First-principles data

We ran r²SCAN on a Zn atom (bonded to 4 O; 3.83 Å from the defect) at an O vacancy holding two H (charge 0; as two H on metals; the missing O was bonded to 1 In and 3 Zn; nearest metals Zn at 1.8 Å, In at 1.8 Å, Zn at 2.2 Å, Zn at 2.7 Å and In at 3.2 Å) in amorphous In-Zn oxide (In:Zn = 1:2) (remark: such values missed their lab check; a learned potential made the glass) and found that its zinc-67 quadrupolar coupling C_Q is -15.0 MHz and its quadrupole asymmetry parameter η is 0.14.

We ran r²SCAN on a Zn atom (neighbours O at 1.89, 1.98, 1.99 and 2.20 Å; nearest metal Ga at 2.82 Å; 2.29 Å from the defect) at an O vacancy (charge +2; the missing O was bonded to 2 Ga and 1 Zn; nearest metals Ga at 1.7 Å, Ga at 2.0 Å, Zn at 2.3 Å, Ga at 2.6 Å and Ga at 2.7 Å) in gallium zinc oxide (amorphous, 1 Ga per 1 Zn) (remark: such values missed their lab check; a learned potential made the glass) and found that its zinc-67 quadrupolar coupling C_Q is 30.0 MHz and its quadrupole asymmetry parameter η is 0.45.

When a Zn atom (bonded to 4 O; to 5 O without the defect; 2.02 Å from the defect) at an O vacancy (charge +2; the missing O was bonded to 4 Zn; nearest metals Zn at 1.9 Å, Zn at 2.0 Å, Zn at 2.3 Å, Zn at 2.4 Å and Ga at 2.9 Å) in gallium zinc oxide (amorphous, 1 Ga per 5 Zn) is calculated with LAK on r²SCAN geometries (remark: such values missed their lab check; a learned potential made the glass), the zinc-67 quadrupolar coupling C_Q is -22.5 MHz.

We ran HSE06 on r²SCAN geometries on a Zn atom (bonded to 4 O at 1.93 to 2.06 Å) in gallium zinc oxide (amorphous, 5 Ga per 1 Zn) (defect-free, quenched sample 5) (remark: such values missed their lab check; a learned potential made the glass) and found that its zinc-67 quadrupolar coupling C_Q is 25.5 MHz.

When a Zn atom (bonded to 5 O; to 3 O without the defect; 2.54 Å from the defect) at an O vacancy (charge +2; the missing O was bonded to 2 Ga and 1 Zn; nearest metals Ga at 1.9 Å, Ga at 2.2 Å, Zn at 2.5 Å, Ga at 3.4 Å and Ga at 3.5 Å) in gallium zinc oxide (amorphous, 2 Ga per 1 Zn) is calculated with HSE06 on r²SCAN geometries (remark: such values missed their lab check; a learned potential made the glass), the zinc-67 quadrupolar coupling C_Q is 19.6 MHz.

When a Zn atom (bonded to 5 O; 3.63 Å from the defect) at an O vacancy holding one H (charge +1; as H on metal; the missing O was bonded to 1 Ga and 2 Zn; nearest metals Ga at 1.8 Å, Zn at 2.1 Å, Zn at 2.8 Å, Zn at 3.2 Å and Zn at 3.3 Å) in amorphous In-Ga-Zn-O (In:Ga:Zn = 1:1:4) is calculated with LAK on r²SCAN geometries (remark: such values missed their lab check; a learned potential made the glass), the zinc-67 quadrupolar coupling C_Q is -20.9 MHz.

We ran r²SCAN on a Zn atom (bonded to 4 O; 3.80 Å from the defect) at an O vacancy (charge +2; the missing O was bonded to 1 Ga and 2 Zn; nearest metals Zn at 2.0 Å, Ga at 2.0 Å, Zn at 2.2 Å, Ga at 3.2 Å and Zn at 3.2 Å) in gallium zinc oxide (amorphous, 1 Ga per 2 Zn) (remark: such values missed their lab check; a learned potential made the glass; includes a lasting rearrangement of the glass) and found that its zinc-67 quadrupolar coupling C_Q is 31.6 MHz and its quadrupole asymmetry parameter η is 0.68.

We ran r²SCAN on a Zn atom (bonded to 5 O at 1.97 to 2.19 Å) in indium zinc oxide (amorphous, 2 In per 1 Zn) (defect-free, quenched sample 5) (remark: such values missed their lab check; a learned potential made the glass; the sign means little, as η is near 1) and found that its zinc-67 quadrupolar coupling C_Q is -14.4 MHz and its quadrupole asymmetry parameter η is 0.96.

We ran r²SCAN on a Zn atom (bonded to 4 O at 1.93 to 2.03 Å) in indium zinc oxide (amorphous, 1 In per 5 Zn) (defect-free, quenched sample 6) (remark: such values missed their lab check; a learned potential made the glass) and found that its zinc-67 quadrupolar coupling C_Q is 12.2 MHz and its quadrupole asymmetry parameter η is 0.39.

When a Zn atom (bonded to 4 O; 2.44 Å from the defect) at interstitial H (charge +1; as a hydroxyl; nearest metals Ga at 2.4 Å, Ga at 2.4 Å, Zn at 2.4 Å, Ga at 2.8 Å and Zn at 3.1 Å) in amorphous In-Ga-Zn-O (In:Ga:Zn = 1:4:1) is calculated with LAK on r²SCAN geometries (remark: such values missed their lab check; a learned potential made the glass), the zinc-67 quadrupolar coupling C_Q is -35.1 MHz.

When a Zn atom (bonded to 5 O; 3.96 Å from the defect) at an O vacancy holding two H (charge +2; as one H on metal and a hydroxyl; the missing O was bonded to 4 Zn; nearest metals Zn at 1.9 Å, Zn at 1.9 Å, Zn at 2.0 Å, Zn at 2.0 Å and Ga at 3.6 Å) in amorphous In-Ga-Zn oxide (In:Ga:Zn = 5:1:6) is calculated with HSE06 on r²SCAN geometries (remark: such values missed their lab check; a learned potential made the glass; the sign means little, as η is near 1), the zinc-67 quadrupolar coupling C_Q is 14.0 MHz.

We ran LAK on r²SCAN geometries on a Zn atom (bonded to 5 O; to 3 O without the defect; 3.83 Å from the defect) at an O vacancy (charge 0; the missing O was bonded to 2 In and 1 Ga; nearest metals Ga at 1.5 Å, In at 1.7 Å, In at 2.2 Å, Ga at 3.3 Å and Ga at 3.5 Å) in amorphous In-Ga-Zn-O (In:Ga:Zn = 1:1:2) (remark: such values missed their lab check; a learned potential made the glass) and found that its zinc-67 quadrupolar coupling C_Q is 26.5 MHz.